Simulation summary

| compound | system | theory | remark | result |
|---|---|---|---|---|
| the reaction SiBrCl3* → SiCl3* + Br* on Si/Ti-terminated C54-TiSi2(131) (axes a < b < c) | - | rev-vdW-DF2 | not checked against measurements | reaction energy (each species adsorbed separately) -2.53 eV |
| clean (100)-oriented TiN surface | reaction [C5H7O2]* + Mo(PhEt)2 → [C5H7O2]Mo(PhEt)* + PhEt (Mo(PhEt)2 = bis(ethylbenzene)molybdenum) at a full inhibitor layer of acetylacetone (enol) (bound by Hacac → C5H7O2* + ½ H2; 3.4 per nm²), 1.78 nm² cell | rev-vdW-DF2//r2SCAN+rVV10 | not checked against measurements; the separated products may be too high | reaction energy (from the separated reactants to the separated products) 1.60 eV |
| elementary step CH₂C* + * → CH₂* + C* on Mo(110) | - | RPBE//rev-vdW-DF2 | not checked against measurements | reaction energy (each species adsorbed separately) -0.03 eV |
| the reaction CH3C(CH)(CH3)NH2* + O* → CH3C(C)(CH3)NH2* + OH* on Ru(0001) | - | RPBE//rev-vdW-DF2 | not checked against measurements | reaction energy (each species adsorbed separately) 0.15 eV |
| otherwise clean AlN(10-10) | reaction H* + H* → H2(g) (recombinative desorption) at two bonded surface atoms (Al-H and N-H), 1.23 nm² cell | rev-vdW-DF2//r2SCAN+rVV10 | not checked against measurements | reaction energy (to the separated products) 1.56 eV; reaction energy (to the adsorbed products, before desorption) 1.35 eV; desorption energy of the gaseous product 0.21 eV |
| amorphous HfO2 with 6.7 OH per nm² | reaction O-H* + WCl5 → O-WCl4* + HCl, 1.19 nm² cell | rev-vdW-DF2//r2SCAN+rVV10 | not checked against measurements; one patch of a glass that a learned potential made; other bonds change too | reaction energy (from the separated reactants to the adsorbed products) -1.80 eV; reaction energy (from the separated reactants to the separated products) -1.37 eV; desorption energy of the gaseous product 0.43 eV |
| Al(CH₃CH(CH₂)CH₃)2Cl* → Al(CH₃CH(CH₂)CH₃)2* + Cl* on the Al/Rh-terminated RhAl(110) surface | - | rev-vdW-DF2 | this method puts whole depositions too far uphill; an adsorbate has partly split | reaction energy (each species adsorbed separately) -0.04 eV |
| methylated amorphous SiO2 (a model of SiOCH), with 2.8 Si-CH3 and 1.4 OH per nm², carrying the product of O-H* + Ru(EtCp)(dmpd) → O-Ru(EtCp)* + Hdmpd | reaction Ru(EtCp)* + H2 → RuH* + EtCpH, 1.45 nm² cell | rev-vdW-DF2//r2SCAN+rVV10 | not checked against measurements; a structure isn't fully relaxed; one patch of a glass that a learned potential made; the precursor's own reaction is doubtful; the slab may have a lower form | reaction energy (from the separated reactants to the separated products) 3.86 eV |
| reaction Ti(CH3)Cl3* + Al* → Ti(CH3)Cl2* + AlCl* on Al-terminated γ-TiAl(110) | - | rev-vdW-DF2 | this method puts whole depositions too far uphill | reaction energy (each species adsorbed separately) -0.36 eV |
| hydrogen-covered silicon (110) surface | reaction H(g) + H* → H2(g) (abstraction by a radical) at a surface Si atom, 1.25 nm² cell | ωB97M-V//r2SCAN+rVV10 | not checked against measurements | reaction energy (from the separated reactants to the separated products) -0.99 eV; reaction energy (from the separated reactants to the adsorbed products, before desorption) -1.03 eV; desorption energy of the gaseous product 0.04 eV |
| SiClI₂* → SiI₂* + Cl* on the Si-terminated tetragonal WSi₂(112) surface | - | optB88-vdW//rev-vdW-DF2 | not checked against measurements; a pose with a barely broken bond is lower | reaction energy (each species adsorbed separately) -0.43 eV |
| Cu₂O(111) at zero adsorbate coverage | ligand transfer O* + SO2Cl2 → O-SO2Cl* + Cl*, which hands Cl to a top Cu atom (originally bonded to 1 O), 1.24 nm² cell | rev-vdW-DF2//r2SCAN+rVV10 | not checked against measurements | reaction energy (from the separated reactants to the product) -2.41 eV |
| H-transfer step from adsorbed CH₃C(C)CH to the Rh(111) surface, CH₃C(C)CH* → CH₃C(C)C* + H* | - | r2SCAN+rVV10//rev-vdW-DF2 | not checked against measurements; the slab's lower magnetic state isn't used | reaction energy (each species adsorbed separately) 0.15 eV |
| bare cobalt(0001) | reaction Ru(tmm)(CO)3 → Ru(tmm)(CO)2* + CO* (Ru(tmm)(CO)3 = tricarbonyl(trimethylenemethane)ruthenium) at a full inhibitor layer of acetic acid (bound by AcOH → C2H3O2* + ½ H2; 6.8 per nm²), less one molecule per cell,, 1.47 nm² cell | optB88-vdW//r2SCAN+rVV10 | not checked against measurements; a spectator ligand has slipped on or left its metal; other bonds change too; the inhibitors move aside, over an unknown barrier | reaction energy (from the separated reactants to the adsorbed products) 0.82 eV |
| the reaction H2* + F* → HF* + H* on Al-terminated Al3Ti(110) | - | rev-vdW-DF2 | not checked against measurements | reaction energy (each species adsorbed separately) 1.14 eV |
| amorphous porous organosilicate (SiCOH) with a 2:3 molar ratio of methyl groups to silicon (Si₂₇C₁₈O₄₅H₅₄ structural model) | reaction Si-O + H2O → Si-OH + H-O of one molecule with one Si-O bond, at one 1.63 Å bond picked as typical, with the attacked Si bonded to 3 O and 1 C, and the leaving O to 2 Si at an angle of 134° to the bond | r2SCAN on r2SCAN+rVV10 geometries | the same calculation in r2SCAN+rVV10 missed its lab check on reaction energies; the glass is a bond-switching model | reaction energy (from the free gas and the empty glass, negative if favourable) -0.05 eV |
| Ni(CH₃N(CH₃)CH₂CHN(CH₃)CH₃)Cl₂* → NiCl₂* + CH₃N(CH₃)CH₂CHN(CH₃)CH₃* on the Si-terminated NiSi₂(111) surface | - | optB88-vdW//rev-vdW-DF2 | this method puts whole depositions too far uphill | reaction energy (each species adsorbed separately) -1.44 eV |
| reaction Co(acac)3* + H* → Co(acac)2* + Hacac* on Al/Co-terminated CoAl(110) | Hacac: acetylacetone (enol), acac: acetylacetonate | optB88-vdW//rev-vdW-DF2 | this method puts whole depositions too far uphill | reaction energy (each species adsorbed separately) -0.32 eV |
| the reaction SiCl3CH3* → SiCl2CH3* + Cl* on Cu(111) | - | rev-vdW-DF2 | not checked against measurements | reaction energy (each species adsorbed separately) -0.50 eV |
| bare WC(0001), ending in W | reaction aniline → NHPh* + H* (by N-H scission), 0.88 nm² cell | rev-vdW-DF2//r2SCAN+rVV10 | not checked against measurements | reaction energy (from the separated reactants to the adsorbed products) -3.25 eV |
| the reaction MoF3* → MoF2* + F* on Si-terminated Mo3Si(110) | - | r2SCAN+rVV10//rev-vdW-DF2 | this method puts whole depositions too far uphill | reaction energy (each species adsorbed separately) 0.05 eV |
| bare tungsten(110) | reaction C4H7O* → C3H7* + CO* at a full inhibitor layer of butanoic acid (bound by nPrCOOH → C4H7O* + O* + ½ H2; 4.0 per nm²), 1.48 nm² cell | rev-vdW-DF2//r2SCAN+rVV10 | r2SCAN+rVV10 missed its lab check on layers' densities and losses; the products may lie far above their lowest places | reaction energy (to the adsorbed products) 1.65 eV |
| the reaction HN(CH3)2* → N(CH3)2* + H* on Si-terminated tetragonal MoSi2(112) precovered with 2.4 N(CH3)2 per nm² | 1.24 nm² cell | r2SCAN+rVV10//rev-vdW-DF2 | not checked against measurements | reaction energy (each species adsorbed separately) -0.09 eV |
| reaction Sc(CH3CH(CH2)CH3)I2* → Sc(CH3C(CH2)CH3)I2* + H* on Al/Sc-terminated Al3Sc(111) | - | r2SCAN+rVV10//rev-vdW-DF2 | this method puts whole depositions too far uphill | reaction energy (each species adsorbed separately) -0.03 eV |
| otherwise clean In₀.₂₅Ga₀.₇₅N(101̄0) surface | reaction H* + H* → H2(g) (recombinative desorption) at two bonded surface atoms (Ga-H and N-H), 1.39 nm² cell | HSE06-D3(BJ)//r2SCAN+rVV10 | not checked against measurements; one random arrangement of the alloy | reaction energy (to the separated products) 1.96 eV; reaction energy (to the adsorbed products, before desorption) 1.80 eV; desorption energy of the gaseous product 0.16 eV |
| Ni(CO)₃* → Ni(CO)₂* + CO* on the Ni/Si-terminated NiSi(010) surface (b < a < c) | - | RPBE//rev-vdW-DF2 | this method puts whole depositions too far uphill | reaction energy (each species adsorbed separately) -0.43 eV |
| dissociation of adsorbed SiH₂ into SiH* and H* on Si-terminated NbSi₂(101̄2) | - | optB88-vdW//rev-vdW-DF2 | not checked against measurements | reaction energy (each species adsorbed separately) -0.39 eV |
| reaction star-C4* → CCC* + C* on Si-terminated MnP-type RhSi(011) (axes b < a < c) | star-C4: three bare carbon atoms around a fourth | rev-vdW-DF2 | not checked against measurements | reaction energy (each species adsorbed separately) -0.29 eV |
| the reaction SiCl2CH2CHCH2* → CH2CHCH2* + SiCl2* on Si-terminated CoSi2(111) | - | r2SCAN+rVV10//rev-vdW-DF2 | not checked against measurements | reaction energy (each species adsorbed separately) 0.16 eV |
| the reaction AlCl* → Al* + Cl* on Ni(111) | - | optB88-vdW//rev-vdW-DF2 | this method puts whole depositions too far uphill | reaction energy (each species adsorbed separately) 0.59 eV |
| the reaction CH3CH2CHC* → CH3CHCHC* + H* on Sc/Si-terminated ScSi(010) (axes c < a < b) | - | RPBE//rev-vdW-DF2 | not checked against measurements; the program warned about an electronic state | reaction energy (each species adsorbed separately) -0.03 eV |
| reaction Al(CH3)(Cp)* → Al(CH3)* + (Cp)* on Al-terminated θ-CuAl2(001) | - | rev-vdW-DF2 | this method puts whole depositions too far uphill; a bond is so stretched that an adsorbate may be little more than its pieces | reaction energy (each species adsorbed separately) -0.19 eV |